With r2SCAN, we obtain for the (11-20) surface of Sc4NiCu2Ga [R-3m] (9.1 Å film) an E_surf of 1.3 J m⁻².

With HSE06, we obtain for the CuHgInTe3(010) surface [#8] (thickness t = 4.4 Å) a calculated min. direct gap of 1.890 eV.

Calculations on a (010) slab of Ba3Cu2O5 (~8 Å thick, indexed on the ordered crystal's axes, outermost Ba replaced by Sr) with PBEsol (remark: doubtful) yield an electron work function of 3.2 eV.

With HSEsol+SOC, we obtain for a (010) slab of Hf2ZrIn3 (film thickness ca. 13 Å, Miller indices {110} in the underlying tetragonal lattice, Sn substitution at the outermost In positions) (remark: doubtful) a D(E) averaged from about 0.2 eV below to about 0.2 eV above E_F of 0.500 states/eV per atom.

Calculations on corundum-type V2O3 with PBEsol yield a total magnetic moment per atom of 0.4 Bohr magnetons per atom.

With PET-OMat-S (machine-learned potential), we obtain for MgScAu2 [#225] a volume per atom of 19 Å³ per atom.

With r2SCAN, we obtain for Li substituting for Ta (Li_Ta) in MAX-phase Ta2GaC (substitution level 1/16) a lattice parameter a of 3.103 Å, a length of lattice vector c of 13.56 Å, an average of the 3 shortest interatomic distances from the doping site of 2.148 Å and an atomic volume change ΔΩ/Ω_0 of -0.292 %.

Calculations on the neutral Ag self-interstitial (Ag_i) in FrAg3S2 [#164] (36-atom supercell) with PBEsol (remark: doubtful: the moment doesn't fit the electron count, so bands are partly filled on this k-mesh) yield a net μ_spin per cell of 0.555 μB and a maximum spin magnetic moment on a single atom of 0.103 μB.

Calculations on the (001) surface of MoInO4 [P21/c] (7.3 Å film) with LDA yield an E_vac − E_CBM of 5.0 eV.

Calculations on Ti8SnGeN4O2 [#44] with HSE06 yield a volume per atom of 11 Å³ per atom.

With PBEsol, we obtain for the B2 MgTb(110) surface (thickness t = 8.0 Å) a total magnetic moment per atom of 3.1 Bohr magnetons per atom.

With MACE-MPA-0 (machine-learned potential), we obtain for a neutral Sb-on-Te antisite (site 2 of 2) in La8SbP3Te4 [R-3m] (32-atom cell, from the pure elements) a formation enthalpy of 1.0 eV.